Simulation summary

We ran HSE06 ΔSCF on r2SCAN+rVV10 geometries on a surface O atom (bonded to Si; accepting an H bond from N, accepting an H bond from O; 0.2 Å below the adsorbate-free surface's top heavy atom) beside reacted NMe3 (turned into C3H10N (with H from the slab, with no bond to the surface)) on amorphous SiO2 surface at a coverage of 4.1 OH per nm² (0.69 nm⁻² coverage) (remark: its lab check passed, but had no case like this; one small patch, and a learned potential made the glass; the surface is metastable, as it has a lower form; other products may be lower) and found that its oxygen 1s ionisation energy referred to the adsorbate-free surface's vacuum level after calibration against a single measured line is 535.93 eV and its oxygen 1s core-electron binding energy shift (ΔCEBE) from the same level in the substrate is -2.24 eV.